Calculated properties

Crystal	Symmetry	System	Functional	Electron work function [eV]
(001) orthorhombic dinickel germanide surface	-	14.5 Å thick layer	LDA	4.57
(100) orthorhombic GeNiTi surface	Pnma, orthorhombic	6.1 Å thick layer	PBE	2.85
HfZrZn	I4mm	(110) surface, 11.4 Å film	PBEsol	4.24
nickel (Ni)	-	film with its surfaces parallel to the (110) planes, roughly 9 Å in thickness, outermost Ni sites occupied by Pt	PBE	5.28